Simulation summary

Formula  Space group  System  Functional  Result  measured
anti-CdCl2-type cesium oxide  -  -  r2SCAN+rVV10  density 4.89 g/cm³; energy above competing phases -151 meV/atom; cohesive energy 2.66 eV/atom  density = 4.65 g/cm³, cohesive energy = 179 kcal/mol (298 K)
tetragonal In1 Ru2 Ta1  P4/mmm  -  r²SCAN  shear modulus 103 GPa; Young's modulus 267 GPa  -
BiSb24As7S48  Cm  -  HSE06  calculated band gap with spin-orbit coupling 1.66 eV  -
Fe6Ga2Al  P-3m1  (11-20) surface  r²SCAN  work function 4.7 eV  -
tetragonal ordered Hg<sub>0.4</sub>Cd<sub>0.4</sub>Zn<sub>0.2</sub>Se  I-4m2  interstitial oxygen  the study of a defect (r2SCAN+rVV10, against HSE06's band edges)  defect's formation energy in mid-gap, under the growth that favours it 1.54 eV; interstitial's formation energy in mid-gap, from its element -0.13 eV  -
rhombohedral La1 N2 Nb1  R-3m  -  r2SCAN, harmonic  lowest optical phonon at Γ (negative if imaginary) by r2SCAN 88 cm⁻¹; highest phonon at Γ without the LO shift by r2SCAN 498 cm⁻¹; lowest phonon among the waves that double the cell (negative if imaginary) by r2SCAN 79 cm⁻¹; most imaginary phonon (negative, or 0 if there is none) by r2SCAN 0 cm⁻¹; top of the phonon spectrum by r2SCAN 516 cm⁻¹; mean phonon frequency by r2SCAN 291 cm⁻¹  -
cubic Ca3 Ge4 Rh4  I-43m  -  r²SCAN  bulk modulus 112 GPa  -
monoclinic Bi2 Pb1 Se3 Te1  P2<sub>1</sub>/m  -  r2SCAN+rVV10  shear modulus 17 GPa; Young's modulus 45 GPa  -